DFT results

## Nb3W5Se8S8 (space group No. 1)
PBE+D3(BJ) results
alloy formation enthalpy from the C2/m parent compounds WSeS and NbSeS: 7.376 meV per atom